Relaxed structures from a DFT study of interstitial Li at the As core of the 90° Shockley partial in BAs (F-43m)

They can include metastable forms and reference structures, such as a clean host or a free molecule. Learned potentials proposed many of the starting structures, and made any amorphous part.

The defect in the dipole's cell (As288B288Li, charge -1), relaxed in r2SCAN:
577
Lattice="16.5858 -16.6472 0.0114 18.557 16.6472 -0.0169 0 0 13.5337" pbc="T T T"
As 17.341 -14.208 0.021
B 19.249 -13.495 0.02
As 13.294 -11.442 0.01
As 19.157 -11.424 0.013
B 15.246 -10.736 0.012
B 21.072 -10.702 0.008
As 9.272 -8.699 0.01
As 15.205 -8.658 0.01
As 21.041 -8.649 0.006
B 17.163 -7.965 0.01
As 17.181 -5.89 0.011
As 22.982 -5.92 0.001
B 24.921 -5.275 0.012
B 7.258 -5.175 0.006
B 13.261 -5.184 0.006
B 19.143 -5.198 0.009
As 24.951 -3.237 0.02
As 30.662 -3.239 0.007
As 13.34 -3.095 0.007
As 19.222 -3.126 0.011
B 26.885 -2.651 0.049
B 3.224 -2.43 0.021
B 15.353 -2.42 0.009
B 21.186 -2.435 0.008
As 21.345 -0.359 0.011
As 15.565 -0.345 0.023
B 17.547 0.348 0.008
B 23.31 0.324 -0.002
B 1.013 0.352 0.034
As 17.777 2.421 0.01
As 23.646 2.39 0.015
As 30.09 2.402 0.016
As 6.495 2.489 0.003
As 12.059 2.552 0.022
B 25.698 3.047 0.036
B 19.761 3.12 0.011
B 32.008 3.139 -0.004
B 13.995 3.175 0.007
As 25.802 5.144 0.018
As 14.072 5.225 0.005
As 19.875 5.195 0.007
B 27.811 5.814 0.001
B 16.015 5.901 0.003
B 21.855 5.882 0.01
As 16.052 7.96 0.002
As 21.897 7.965 0.004
B 12.193 8.636 0.007
B 17.992 8.658 0
B 23.868 8.656 0.006
As 12.189 10.674 0.017
As 17.98 10.728 -0.002
As 23.858 10.751 -0.001
B 14.114 11.365 -0.001
B 19.918 11.431 -0.002
As 19.848 13.506 -0.002
B 15.958 14.168 -0.009
As 3.007 -0.338 0.066
B 6.748 0.393 0.074
As 26.946 -0.666 0.158
B 11.602 0.568 0.296
B 9.95 0.563 0.991
As 9.325 2.541 1.523
B 10.28 -5.133 1.646
As 10.305 -3.012 1.587
As 29.497 -0.506 1.623
B 7.365 5.972 1.64
As 14.431 -14.224 1.714
B 16.35 -13.503 1.712
As 16.242 -11.431 1.706
As 22.043 -11.394 1.69
B 12.255 -10.795 1.702
B 18.176 -10.731 1.704
As 12.234 -8.682 1.695
As 18.139 -8.66 1.701
As 23.934 -8.644 1.675
B 8.285 -7.974 1.704
B 14.211 -7.975 1.703
B 20.079 -7.961 1.699
B 25.877 -7.997 1.691
As 25.878 -5.968 1.697
As 14.228 -5.881 1.704
As 20.094 -5.898 1.7
As 8.29 -5.846 1.692
B 27.811 -5.307 1.732
B 16.211 -5.198 1.705
B 22.041 -5.218 1.695
As 22.105 -3.152 1.698
As 4.25 -3.103 1.714
As 16.291 -3.118 1.71
B 24.053 -2.493 1.706
B 29.712 -2.543 1.686
B 6.206 -2.367 1.726
B 12.386 -2.359 1.681
B 18.278 -2.428 1.705
As 18.447 -0.352 1.713
As 24.166 -0.406 1.691
B 20.423 0.345 1.701
B 33.253 0.337 1.684
B 14.689 0.36 1.727
As 26.687 2.276 1.724
As 14.891 2.437 1.702
As 20.701 2.416 1.709
As 3.648 2.455 1.705
B 28.891 2.967 1.693
B 16.851 3.123 1.704
B 22.722 3.097 1.718
B 5.522 3.197 1.686
B 11.175 3.306 1.682
As 28.821 5.102 1.688
As 16.957 5.195 1.697
As 22.831 5.18 1.707
As 11.202 5.31 1.689
B 24.835 5.846 1.717
B 13.14 5.933 1.694
B 18.917 5.892 1.698
As 13.16 7.969 1.697
As 18.961 7.967 1.694
As 24.866 7.958 1.701
B 15.092 8.651 1.695
B 20.919 8.665 1.694
As 15.08 10.702 1.694
As 20.911 10.747 1.692
B 17 11.416 1.689
B 22.865 11.457 1.692
As 16.933 13.483 1.685
B 18.843 14.197 1.687
As 18.636 16.287 1.692
As 27.808 -3.273 1.755
As 12.726 -0.287 1.767
B 26.143 0.223 1.834
B 3.978 0.376 1.768
As 6.043 -0.266 1.866
As 9.846 -0.24 3.025
B 8.35 3.281 3.246
B 9.407 -2.303 3.288
B 30.34 0.299 3.33
As 8.331 5.303 3.31
As 17.343 -14.206 3.405
B 19.25 -13.491 3.405
As 13.286 -11.455 3.394
As 19.155 -11.425 3.396
B 15.24 -10.745 3.395
B 21.074 -10.718 3.389
As 9.276 -8.694 3.392
As 15.205 -8.664 3.394
As 21.04 -8.662 3.388
B 11.248 -7.963 3.383
B 17.162 -7.97 3.393
B 22.971 -7.976 3.374
As 17.181 -5.895 3.394
As 22.974 -5.937 3.384
As 11.257 -5.843 3.366
B 24.916 -5.31 3.384
B 13.252 -5.166 3.397
B 19.141 -5.203 3.393
B 7.31 -5.115 3.394
As 24.93 -3.291 3.388
As 30.649 -3.204 3.391
As 13.308 -3.069 3.407
As 19.22 -3.131 3.394
As 7.302 -2.977 3.389
B 3.206 -2.433 3.397
B 15.337 -2.412 3.407
B 21.182 -2.445 3.391
As 21.329 -0.369 3.389
As 32.336 -0.38 3.364
As 2.983 -0.341 3.412
As 15.539 -0.337 3.448
B 17.539 0.35 3.424
B 23.281 0.299 3.373
B 1.008 0.354 3.391
B 11.787 0.393 3.442
As 17.777 2.423 3.4
As 23.689 2.359 3.413
As 29.986 2.365 3.375
As 12.021 2.48 3.37
As 6.472 2.559 3.392
B 13.969 3.139 3.39
B 19.763 3.121 3.398
B 31.937 3.115 3.374
As 25.833 5.116 3.416
As 14.059 5.204 3.385
As 19.879 5.198 3.391
B 27.834 5.825 3.389
B 16.007 5.887 3.387
B 21.862 5.889 3.393
B 10.25 5.973 3.373
As 10.253 7.997 3.382
As 16.047 7.95 3.384
As 21.906 7.977 3.386
B 12.197 8.64 3.389
B 17.987 8.654 3.384
B 23.884 8.678 3.387
As 12.193 10.674 3.4
As 17.976 10.725 3.38
As 23.886 10.786 3.381
B 14.11 11.386 3.385
B 19.912 11.428 3.38
As 19.838 13.502 3.378
B 15.954 14.181 3.373
B 26.834 -2.601 3.464
B 25.802 2.99 3.45
As 26.544 -0.598 3.706
B 6.931 0.563 3.691
B 8.573 0.558 4.399
As 24.246 -0.551 4.942
As 9.188 2.524 4.924
As 10.293 -3.012 5.038
As 29.519 -0.414 5.038
B 7.372 5.96 5.028
As 14.404 -14.226 5.091
B 16.334 -13.509 5.094
As 16.236 -11.435 5.09
As 22.04 -11.386 5.089
B 12.28 -10.758 5.084
B 18.172 -10.735 5.089
As 12.251 -8.663 5.076
As 18.135 -8.664 5.086
As 23.938 -8.646 5.063
B 8.287 -7.976 5.085
B 14.22 -7.966 5.084
B 20.076 -7.969 5.082
B 25.875 -7.98 5.082
As 8.291 -5.852 5.082
As 14.238 -5.878 5.083
As 20.09 -5.908 5.084
As 25.877 -5.949 5.089
B 27.817 -5.306 5.102
B 16.219 -5.197 5.086
B 22.035 -5.234 5.077
B 10.275 -5.133 5.064
As 27.808 -3.276 5.122
As 22.089 -3.183 5.08
As 4.23 -3.12 5.081
As 16.304 -3.12 5.089
B 24.032 -2.566 5.072
B 29.676 -2.509 5.071
B 6.164 -2.37 5.079
B 12.337 -2.353 5.12
B 18.292 -2.427 5.089
As 18.485 -0.353 5.102
B 20.463 0.345 5.09
B 33.263 0.34 5.061
B 3.856 0.372 5.117
As 26.983 2.334 5.128
As 14.873 2.436 5.092
As 20.716 2.417 5.087
As 3.643 2.461 5.087
B 16.843 3.12 5.086
B 22.736 3.097 5.086
B 28.956 3.074 5.085
B 5.525 3.217 5.089
B 11.125 3.179 5.057
As 11.173 5.239 5.06
As 16.954 5.193 5.08
As 22.837 5.181 5.081
As 28.877 5.161 5.077
B 13.118 5.899 5.074
B 18.915 5.89 5.079
B 24.839 5.852 5.086
As 13.148 7.947 5.076
As 18.96 7.965 5.075
As 24.868 7.961 5.077
B 15.086 8.637 5.072
B 20.917 8.662 5.075
As 15.079 10.692 5.068
As 20.906 10.741 5.071
B 16.999 11.415 5.07
B 22.858 11.447 5.07
As 16.935 13.486 5.065
B 18.849 14.199 5.07
As 18.659 16.291 5.07
As 5.806 -0.287 5.169
As 12.491 -0.262 5.243
B 27.55 0.292 5.231
B 14.568 0.367 5.15
As 8.679 -0.268 6.402
As 11.271 -5.863 6.749
As 30.656 -3.227 6.749
B 9.138 -2.332 6.662
As 21.436 -0.373 6.744
B 23.488 0.305 6.735
B 30.42 0.284 6.724
As 23.74 2.373 6.745
B 8.347 3.26 6.658
As 8.322 5.288 6.715
B 10.248 5.953 6.749
As 17.337 -14.207 6.79
B 19.247 -13.494 6.789
As 13.285 -11.453 6.781
As 19.157 -11.422 6.782
B 15.238 -10.744 6.783
B 21.073 -10.699 6.776
As 9.28 -8.69 6.779
As 15.204 -8.661 6.779
As 21.044 -8.644 6.774
B 11.254 -7.972 6.766
B 17.163 -7.967 6.779
B 22.98 -7.956 6.759
As 17.183 -5.89 6.78
As 22.993 -5.907 6.77
B 24.939 -5.251 6.782
B 7.258 -5.174 6.772
B 13.264 -5.181 6.774
B 19.148 -5.2 6.778
As 24.976 -3.2 6.791
As 7.195 -3.081 6.766
As 13.342 -3.093 6.776
As 19.232 -3.126 6.781
B 26.923 -2.588 6.833
B 3.224 -2.428 6.787
B 15.356 -2.419 6.779
B 21.206 -2.443 6.775
As 32.371 -0.382 6.751
As 3.008 -0.337 6.831
As 15.57 -0.344 6.794
B 17.555 0.348 6.781
B 1.016 0.354 6.801
B 6.748 0.394 6.841
As 17.78 2.422 6.776
As 29.994 2.356 6.78
As 6.495 2.49 6.77
As 12.058 2.552 6.789
B 25.816 3.014 6.774
B 19.765 3.119 6.772
B 31.936 3.116 6.775
B 13.992 3.176 6.775
As 25.84 5.13 6.765
As 14.071 5.225 6.771
As 19.877 5.195 6.77
B 27.836 5.833 6.765
B 16.014 5.901 6.769
B 21.859 5.882 6.768
As 10.251 7.985 6.757
As 16.052 7.959 6.765
As 21.899 7.966 6.766
B 12.195 8.632 6.767
B 17.992 8.66 6.765
B 23.869 8.659 6.766
As 12.192 10.666 6.775
As 17.98 10.729 6.762
As 23.859 10.753 6.762
B 14.113 11.37 6.751
B 19.917 11.433 6.764
As 19.848 13.508 6.764
B 15.956 14.174 6.752
As 27.21 -0.584 7.055
B 11.6 0.568 7.063
B 9.949 0.564 7.758
As 29.515 -0.564 8.345
As 9.325 2.541 8.291
As 23.935 -8.639 8.445
B 10.281 -5.132 8.413
As 10.305 -3.012 8.355
B 29.722 -2.592 8.449
B 12.386 -2.358 8.449
B 33.263 0.336 8.447
B 22.745 3.089 8.445
B 11.174 3.306 8.449
B 7.365 5.975 8.408
As 16.933 13.481 8.447
As 14.41 -14.228 8.476
B 16.337 -13.505 8.48
As 16.238 -11.433 8.474
As 22.044 -11.392 8.458
B 12.25 -10.797 8.472
B 18.175 -10.73 8.472
As 12.234 -8.683 8.464
As 18.141 -8.658 8.469
B 8.287 -7.972 8.47
B 14.21 -7.976 8.472
B 20.084 -7.955 8.467
B 25.875 -7.989 8.462
As 25.878 -5.955 8.473
As 14.23 -5.881 8.472
As 20.105 -5.89 8.469
As 8.291 -5.845 8.46
B 27.82 -5.334 8.49
B 16.214 -5.197 8.473
B 22.056 -5.203 8.465
As 27.827 -3.318 8.518
As 4.25 -3.104 8.48
As 16.298 -3.116 8.477
As 22.134 -3.135 8.472
B 24.09 -2.467 8.483
B 6.205 -2.367 8.493
B 18.29 -2.426 8.472
As 18.486 -0.353 8.468
As 24.295 -0.395 8.488
As 12.725 -0.286 8.533
B 20.493 0.344 8.452
B 3.978 0.376 8.535
B 14.688 0.362 8.493
As 26.721 2.31 8.507
As 14.891 2.438 8.468
As 20.724 2.415 8.454
As 3.649 2.456 8.472
B 28.86 2.955 8.471
B 16.851 3.125 8.467
B 5.523 3.198 8.453
As 28.823 5.097 8.459
As 16.957 5.196 8.461
As 22.839 5.177 8.453
As 11.201 5.31 8.456
B 13.14 5.932 8.459
B 18.917 5.892 8.46
B 24.84 5.851 8.458
As 13.16 7.967 8.461
As 18.961 7.967 8.458
As 24.867 7.961 8.454
B 15.092 8.649 8.455
B 20.92 8.665 8.457
As 15.081 10.7 8.45
As 20.911 10.747 8.457
B 17 11.415 8.452
B 22.865 11.456 8.457
B 18.842 14.197 8.452
As 18.64 16.289 8.458
As 6.043 -0.267 8.633
B 26.253 0.269 8.608
As 9.845 -0.24 9.792
B 8.35 3.28 10.013
B 11.243 -7.968 10.149
B 22.979 -7.959 10.143
As 11.255 -5.845 10.134
B 9.406 -2.303 10.055
As 32.335 -0.39 10.119
B 30.337 0.251 10.105
As 29.955 2.315 10.146
As 12.022 2.48 10.137
B 19.77 3.118 10.15
B 31.916 3.095 10.147
As 19.881 5.196 10.15
As 8.331 5.302 10.077
B 27.816 5.817 10.149
B 21.864 5.885 10.147
B 10.249 5.972 10.139
As 10.252 7.996 10.149
As 16.046 7.952 10.149
As 21.907 7.975 10.147
B 17.988 8.653 10.149
B 23.883 8.675 10.147
As 17.976 10.724 10.146
As 23.886 10.785 10.145
B 14.117 11.364 10.146
B 19.911 11.427 10.146
As 19.837 13.501 10.144
B 15.959 14.171 10.138
As 17.346 -14.206 10.166
B 19.252 -13.488 10.17
As 13.273 -11.472 10.161
As 19.159 -11.421 10.162
B 15.231 -10.753 10.164
B 21.078 -10.711 10.156
As 9.273 -8.698 10.161
As 15.201 -8.67 10.161
As 21.047 -8.651 10.156
B 17.162 -7.971 10.161
As 17.184 -5.893 10.161
As 22.993 -5.91 10.155
B 24.931 -5.257 10.163
B 13.25 -5.168 10.163
B 19.148 -5.196 10.159
B 7.309 -5.115 10.16
As 24.983 -3.21 10.174
As 30.667 -3.238 10.155
As 13.308 -3.07 10.173
As 19.235 -3.124 10.162
As 7.301 -2.977 10.156
B 26.906 -2.577 10.204
B 3.205 -2.434 10.164
B 15.338 -2.412 10.171
B 21.202 -2.43 10.159
As 21.382 -0.356 10.158
As 2.983 -0.341 10.18
As 15.546 -0.338 10.206
B 23.353 0.328 10.158
B 1.01 0.353 10.157
B 11.786 0.393 10.208
B 17.552 0.35 10.177
As 17.783 2.423 10.158
As 23.665 2.393 10.16
As 6.472 2.558 10.159
B 13.97 3.14 10.156
B 25.717 3.06 10.163
As 14.059 5.206 10.151
As 25.808 5.151 10.165
B 16.007 5.889 10.152
B 12.199 8.632 10.155
As 12.197 10.659 10.166
As 27.106 -0.547 10.304
B 6.93 0.563 10.458
B 8.572 0.558 11.166
As 9.189 2.523 11.691
As 14.421 -14.231 11.843
B 12.251 -10.799 11.849
As 12.233 -8.686 11.842
As 23.938 -8.647 11.828
B 14.21 -7.979 11.85
B 20.082 -7.959 11.848
B 25.873 -7.982 11.847
As 8.289 -5.853 11.848
As 14.231 -5.886 11.848
B 22.048 -5.207 11.846
B 10.273 -5.134 11.83
As 4.229 -3.123 11.848
As 10.292 -3.012 11.805
B 6.163 -2.371 11.846
As 29.524 -0.542 11.801
B 20.452 0.349 11.846
B 33.261 0.332 11.825
As 20.701 2.421 11.849
B 28.891 2.965 11.848
B 16.847 3.119 11.849
B 11.126 3.178 11.824
As 28.818 5.097 11.842
As 11.174 5.237 11.826
As 16.955 5.194 11.845
As 22.824 5.19 11.848
B 13.119 5.899 11.843
B 18.918 5.888 11.844
B 7.371 5.959 11.793
As 13.148 7.948 11.847
As 18.96 7.963 11.841
As 24.86 7.967 11.845
B 15.087 8.635 11.842
B 20.918 8.658 11.841
As 15.079 10.689 11.84
As 20.906 10.739 11.837
B 16.999 11.411 11.838
B 22.858 11.443 11.837
As 16.937 13.482 11.834
B 18.849 14.196 11.838
As 18.658 16.29 11.837
B 16.345 -13.508 11.855
As 16.239 -11.434 11.854
As 22.04 -11.386 11.855
B 18.176 -10.731 11.854
As 18.139 -8.659 11.852
B 8.282 -7.978 11.852
As 25.876 -5.951 11.854
As 20.1 -5.893 11.85
B 27.818 -5.322 11.868
B 16.215 -5.201 11.851
As 27.823 -3.302 11.88
As 16.302 -3.122 11.853
As 22.12 -3.141 11.853
B 29.723 -2.573 11.851
B 24.074 -2.479 11.86
B 12.336 -2.353 11.886
B 18.289 -2.427 11.851
As 18.48 -0.351 11.856
As 24.227 -0.406 11.866
As 5.806 -0.288 11.936
B 26.185 0.209 11.948
B 3.855 0.371 11.885
B 14.571 0.368 11.912
As 26.633 2.303 11.87
As 14.876 2.436 11.856
As 3.644 2.461 11.852
B 22.708 3.111 11.85
B 5.526 3.216 11.855
B 24.823 5.864 11.854
As 12.493 -0.263 12.007
As 8.679 -0.268 13.169
Li 28.302 1.073 13.25
B 9.138 -2.332 13.429
B 8.347 3.259 13.424
B 11.247 -7.981 13.531
B 22.974 -7.964 13.523
As 11.268 -5.868 13.514
As 7.194 -3.081 13.533
As 32.366 -0.393 13.514
B 30.424 0.27 13.513
As 8.322 5.287 13.48
B 10.248 5.95 13.514
As 10.252 7.982 13.521
